We ran PBE on rhombohedral Al₂AsSb [R3m] and found that its volume is 27 Å³ per atom.